Crystal & Symmetry & Case & Method & Remark & Result \\
\hline
α-GaPO₄ & - & ε_biax = +2.4% in the (0001) plane, all other strains zero & GGA-PBE & - & mean nearest-neighbour (NN) spacing 1.597 angstrom; distance from phosphorus to the closest atom in its first coordination shell 1.548 angstrom; longest P–neighbour distance in the first coordination sphere 1.549 angstrom \\
Co₆TaGeSi & P6̄ & - & r²SCAN & doubtful: it includes the strain energy of another functional's geometry & formation enthalpy 0.02 eV atom⁻¹ \\